First-principles data

An O atom (bonded to 1 In, 1 Ga and 1 Zn; 3.66 Å from the defect) at interstitial H (charge -1; as a hydroxyl; nearest metals Ga at 2.3 Å, In at 2.6 Å, Zn at 3.0 Å, Ga at 3.1 Å and In at 3.1 Å) in reduced-density amorphous InGaZnO4 (ρ = 4.75 g cm⁻³) was studied in LAK on r2SCAN geometries (remark: such values missed their lab check; a learned potential made the glass; metals trap two of the electrons, and in HSE06 such forms are almost never as stable as charge +1), where its oxygen-17 quadrupolar coupling C_Q equals 4.65 MHz.